Simulation summary

crystal & system & method & remark & result \\
\hline
amorphous Ga-Zn mixed oxide with a molar Ga-to-Zn ratio of 2:1 & O atom (bonded to 2 Ga and 1 Zn; 3.54 Å from the defect) at interstitial H (charge +1; as a hydroxyl; nearest metals Ga at 2.3 Å, Zn at 2.5 Å, Zn at 2.5 Å, Ga at 2.9 Å and Ga at 3.1 Å) & HSE06 on r2SCAN geometries & such values missed their lab check; a learned potential made the glass & nuclear quadrupole coupling constant C_Q of ¹⁷O 5.40 MHz \\
amorphous Ga-Zn mixed oxide with a molar Ga-to-Zn ratio of 1:2 & O atom (bonded to 1 Ga and 3 Zn; 2.68 Å from the defect) at an O vacancy holding one H (charge +1; as H on metal; the missing O was bonded to 4 Zn; nearest metals Zn at 1.7 Å, Zn at 2.0 Å, Zn at 2.2 Å, Zn at 2.7 Å and Zn at 3.2 Å) & LAK on r2SCAN geometries & such values missed their lab check; a learned potential made the glass & nuclear quadrupole coupling constant C_Q of ¹⁷O 2.01 MHz \\
amorphous In-Zn oxide (In:Zn = 2:1) & O atom (bonded to 4 In at 2.11 to 2.40 Å), defect-free, quenched sample 5 & HSE06 on r2SCAN geometries & such values missed their lab check; a learned potential made the glass & nuclear quadrupole coupling constant C_Q of ¹⁷O 3.04 MHz \\
amorphous In-Ga mixed oxide with a molar In-to-Ga ratio of 1:1 & O atom (bonded to 2 In and 1 Ga; 3.92 Å from the defect) at an O vacancy (charge +2; the missing O was bonded to 1 In and 2 Ga; nearest metals Ga at 1.9 Å, Ga at 2.1 Å, In at 2.4 Å, In at 3.4 Å and In at 3.6 Å) & r2SCAN & such values missed their lab check; a learned potential made the glass & nuclear quadrupole coupling constant C_Q of ¹⁷O 5.68 MHz; quadrupole asymmetry parameter η 0.46 \\
amorphous Ga-Zn oxide (Ga:Zn = 5:1) & O atom (of a hydroxyl; neighbours Ga at 1.91 Å (which has 4 O), Ga at 1.94 Å (5 O); H at 0.970 Å; 0.97 Å from the defect) at interstitial H (charge +1; as a hydroxyl; nearest metals Ga at 2.4 Å, Ga at 2.5 Å, Ga at 2.9 Å, Ga at 3.0 Å and Ga at 3.0 Å) & r2SCAN & such values missed their lab check; a learned potential made the glass & nuclear quadrupole coupling constant C_Q of ¹⁷O 8.10 MHz; quadrupole asymmetry parameter η 0.65 \\
amorphous In-Zn mixed oxide with a molar In-to-Zn ratio of 5:1 & O atom (neighbours Zn at 2.00 Å (which has 5 O), Zn at 2.02 Å (4 O), Zn at 2.16 Å (5 O), In at 2.18 Å (5 O); 2.75 Å from the defect) at an O vacancy (charge 0; the missing O was bonded to 3 In; nearest metals In at 1.8 Å, In at 1.9 Å, In at 2.2 Å, Zn at 3.4 Å and Zn at 3.5 Å) & r2SCAN & such values missed their lab check; a learned potential made the glass; it may ionize in a larger cell; includes a lasting rearrangement of the glass; the sign means little, as η is near 1 & nuclear quadrupole coupling constant C_Q of ¹⁷O -2.12 MHz; quadrupole asymmetry parameter η 0.90 \\
amorphous In-Ga-Zn oxide (In:Ga:Zn = 2:3:1) & O atom (bonded to 1 In and 2 Ga; 3.40 Å from the defect) at an O vacancy (charge +2; the missing O was bonded to 2 Ga and 1 Zn; nearest metals Ga at 2.0 Å, Zn at 2.1 Å, Zn at 2.7 Å, Ga at 3.2 Å and Ga at 3.2 Å) & LAK on r2SCAN geometries & such values missed their lab check; a learned potential made the glass; includes a lasting rearrangement of the glass; the sign means little, as η is near 1 & nuclear quadrupole coupling constant C_Q of ¹⁷O -5.21 MHz \\
amorphous In-Zn mixed oxide with a molar In-to-Zn ratio of 1:5 & O atom (bonded to 2 In and 2 Zn at 1.90 to 2.28 Å), pristine, quenched model 3 & r2SCAN & such values missed their lab check; a learned potential made the glass & nuclear quadrupole coupling constant C_Q of ¹⁷O -2.68 MHz; quadrupole asymmetry parameter η 0.40 \\
In-Ga-Zn oxide (amorphous, 3:2:1 metal atomic ratio) & O atom (bonded to 3 In and 1 Ga; 3.08 Å from the defect) at an O vacancy (charge 0; the missing O was bonded to 3 In and 1 Ga; nearest metals Ga at 1.6 Å, In at 2.0 Å, In at 2.6 Å, In at 2.6 Å and In at 3.6 Å) & LAK on r2SCAN geometries & such values missed their lab check; a learned potential made the glass & nuclear quadrupole coupling constant C_Q of ¹⁷O -2.21 MHz \\
In-Ga-Zn oxide (amorphous, 1:4:1 metal atomic ratio) & O atom (bonded to 1 In and 2 Ga; 3.05 Å from the defect) at interstitial H (charge -1; as a hydroxyl; nearest metals Zn at 2.4 Å, Ga at 2.5 Å, Zn at 2.6 Å, Ga at 2.6 Å and In at 3.1 Å) & LAK on r2SCAN geometries & such values missed their lab check; a learned potential made the glass; metals trap two of the electrons, and in HSE06 such forms are almost never as stable as charge +1; includes a lasting rearrangement of the glass & nuclear quadrupole coupling constant C_Q of ¹⁷O 4.89 MHz \\
amorphous In-Ga mixed oxide with a molar In-to-Ga ratio of 2:1 & O atom (bonded to 3 In and 1 Ga; 3.09 Å from the defect) (the lower in coupling of 2 such) at an O vacancy holding one H (charge +1; as H on metal; the missing O was bonded to 2 In and 1 Ga; nearest metals Ga at 1.9 Å, In at 2.1 Å, In at 2.7 Å, In at 3.3 Å and In at 3.5 Å) & HSE06 on r2SCAN geometries & such values missed their lab check; a learned potential made the glass & nuclear quadrupole coupling constant C_Q of ¹⁷O 2.34 MHz \\
amorphous In-Ga mixed oxide with a molar In-to-Ga ratio of 1:2 & O atom (of a hydroxyl; neighbours Ga at 1.86 Å (which has 4 O), Ga at 1.88 Å (5 O); H at 0.994 Å; 0.99 Å from the defect) at interstitial H (charge +1; as a hydroxyl; nearest metals Ga at 2.5 Å, Ga at 2.6 Å, Ga at 2.8 Å, Ga at 2.9 Å and In at 3.1 Å) & LAK on r2SCAN geometries & such values missed their lab check; a learned potential made the glass; includes a lasting rearrangement of the glass & nuclear quadrupole coupling constant C_Q of ¹⁷O 6.25 MHz; quadrupole asymmetry parameter η 0.73 \\
amorphous In-Ga mixed oxide with a molar In-to-Ga ratio of 1:5 & O atom (bonded to 3 Ga; 3.41 Å from the defect) at an O vacancy (charge 0; the missing O was bonded to 3 Ga; nearest metals Ga at 1.4 Å, Ga at 1.7 Å, Ga at 2.8 Å, Ga at 3.1 Å and Ga at 3.3 Å) & LAK on r2SCAN geometries & such values missed their lab check; a learned potential made the glass; includes a lasting rearrangement of the glass & nuclear quadrupole coupling constant C_Q of ¹⁷O 3.09 MHz \\
amorphous In-Zn oxide (In:Zn = 1:2) & O atom (bonded to 1 In and 3 Zn; 3.19 Å from the defect) at an O vacancy holding two H (charge +2; as one H on metal and a hydroxyl; the missing O was bonded to 2 In and 2 Zn; nearest metals Zn at 1.9 Å, In at 2.4 Å, Zn at 2.7 Å, In at 2.7 Å and Zn at 3.1 Å) & LAK on r2SCAN geometries & such values missed their lab check; a learned potential made the glass & nuclear quadrupole coupling constant C_Q of ¹⁷O -2.82 MHz \\
amorphous Ga-Zn oxide (Ga:Zn = 1:5) & O atom (bonded to 1 Ga and 3 Zn at 1.86 to 2.14 Å), defect-free, quenched sample 6 & r2SCAN & such values missed their lab check; a learned potential made the glass & nuclear quadrupole coupling constant C_Q of ¹⁷O -1.58 MHz; quadrupole asymmetry parameter η 0.08 \\
In-Ga-Zn oxide (amorphous, 3:1:1 metal atomic ratio) & O atom (bonded to 4 In; 2.64 Å from the defect) at an O vacancy (charge 0; the missing O was bonded to 2 In, 1 Ga and 1 Zn; nearest metals Ga at 1.4 Å, In at 2.0 Å, In at 2.2 Å, Zn at 2.6 Å and Ga at 3.2 Å) & HSE06 on r2SCAN geometries & such values missed their lab check; a learned potential made the glass; it may ionize in a larger cell & nuclear quadrupole coupling constant C_Q of ¹⁷O -2.11 MHz \\
In-Ga-Zn oxide (amorphous, 5:1:6 metal atomic ratio) & O atom (bonded to 4 Zn; 3.25 Å from the defect) at an O vacancy with one H 2.6 Å away (charge -1; as H on metal; the missing O was bonded to 2 In and 2 Zn; the metals nearest to the vacant site are In at 1.6 Å, In at 1.9 Å, Zn at 2.6 Å, Zn at 2.7 Å and Zn at 2.9 Å) & r2SCAN & such values missed their lab check; a learned potential made the glass; it may ionize in a larger cell; metals trap two of the electrons, and in HSE06 such forms are almost never as stable as charge +1 & nuclear quadrupole coupling constant C_Q of ¹⁷O 2.04 MHz; quadrupole asymmetry parameter η 0.89 \\
In-Ga-Zn oxide (amorphous, 2:1:3 metal atomic ratio) & O atom (bonded to 1 In and 3 Zn; 3.43 Å from the defect) at an O vacancy holding one H (charge +1; as H on metal; the missing O was bonded to 3 In and 1 Zn; nearest metals In at 2.0 Å, Zn at 2.3 Å, In at 2.4 Å, In at 2.5 Å and Zn at 2.8 Å) & HSE06 on r2SCAN geometries & such values missed their lab check; a learned potential made the glass & nuclear quadrupole coupling constant C_Q of ¹⁷O 2.73 MHz \\
glassy Ga2O3 & O atom (bonded to 3 Ga; 2.65 Å from the defect) at an O vacancy holding two H (charge 0; as two H on metals; the missing O was bonded to 3 Ga; nearest metals Ga at 1.9 Å, Ga at 2.2 Å, Ga at 2.6 Å, Ga at 2.7 Å and Ga at 2.9 Å) & r2SCAN & such values missed their lab check; a learned potential made the glass & nuclear quadrupole coupling constant C_Q of ¹⁷O 4.57 MHz; quadrupole asymmetry parameter η 0.20 \\
amorphous Ga-Zn mixed oxide with a molar Ga-to-Zn ratio of 1:1 & O atom (bonded to 3 Ga; 3.59 Å from the defect) at interstitial H (charge -1; as H on metal; nearest metals Zn at 1.6 Å, Zn at 1.8 Å, Ga at 3.1 Å, Ga at 3.1 Å and Zn at 3.3 Å) & HSE06 on r2SCAN geometries & such values missed their lab check; a learned potential made the glass; usually not the lowest form at this charge & nuclear quadrupole coupling constant C_Q of ¹⁷O 5.35 MHz \\
In-Ga-Zn oxide (amorphous, 1:1:2 metal atomic ratio) & O atom (bonded to 1 In, 1 Ga and 2 Zn; 2.50 Å from the defect) at an O vacancy holding two H (charge 0; as two H on metals; the missing O was bonded to 1 In, 1 Ga and 2 Zn; nearest metals In at 2.1 Å, Zn at 2.1 Å, Zn at 2.1 Å, Ga at 2.5 Å and Zn at 3.4 Å) & LAK on r2SCAN geometries & such values missed their lab check; a learned potential made the glass & nuclear quadrupole coupling constant C_Q of ¹⁷O -2.74 MHz \\
In-Ga-Zn oxide (amorphous, 3:1:2 metal atomic ratio) & O atom (bonded to 3 In and 1 Ga; 3.21 Å from the defect) at an O vacancy holding one H (charge +1; as H on metal; the missing O was bonded to 1 In and 2 Zn; nearest metals Zn at 1.9 Å, Zn at 2.0 Å, In at 2.1 Å, In at 3.3 Å and Ga at 3.4 Å) & r2SCAN & such values missed their lab check; a learned potential made the glass & nuclear quadrupole coupling constant C_Q of ¹⁷O 2.62 MHz; quadrupole asymmetry parameter η 0.87 \\
amorphous phase of InGaZnO4 (3 K/ps quench) & O atom (bonded to 2 In, 1 Ga and 1 Zn; 3.27 Å from the defect) at an O vacancy holding one H (charge +1; as H on metal; the missing O was bonded to 1 In, 1 Ga and 1 Zn; nearest metals Zn at 1.8 Å, In at 2.0 Å, Ga at 2.5 Å, Ga at 3.3 Å and In at 3.7 Å) & HSE06 on r2SCAN geometries & such values missed their lab check; a learned potential made the glass & nuclear quadrupole coupling constant C_Q of ¹⁷O 1.35 MHz \\